Calculated properties

Task: estimate the r²SCAN result for Cu2 Mg1 S2 Si1 Te2 (space group Fmm2).
Answer: elastic Debye temperature θ<sub>D</sub> 283.9 K

Q: What does HSE give for Ba1 O6 Sr2 Zn3 (space group C2)?
A: The elastic Debye temperature θ<sub>D</sub> is 344.4 K.

Q: What does PET-MAD-S 1.6 (machine-learned potential) give for Mo3 Pt1 S3 Se1 Te4 (space group R3m)?
A: The elastic Debye temperature θ<sub>D</sub> is 245.7 K.

Q: What does GGA-PBEsol give for Hf1 Mg1 Sb1 (space group Fmmm)?
A: The elastic Debye temperature θ<sub>D</sub> is 257.8 K.

Task: estimate the r²SCAN result for Br1 Cs1 I2 Pb1 (space group Cmc2<sub>1</sub>).
Answer: elastic Debye temperature θ<sub>D</sub> 109.2 K

Q: What does GGA-PBEsol give for Cu1 S3 Sr1 Y1 (space group P2<sub>1</sub>/m)?
A: The elastic Debye temperature θ<sub>D</sub> is 341.7 K.

Q: What does SevenNet-0 (machine-learned potential) give for Al6 Ni2 Pt3 Rh1 (space group I4mm)?
A: The elastic Debye temperature θ<sub>D</sub> is 242.2 K.

Task: estimate the PET-OMat-S+D3(BJ) (machine-learned potential) result for Ga5NPAs3 (space group Cm).
Answer: elastic Debye temperature θ<sub>D</sub> 376.5 K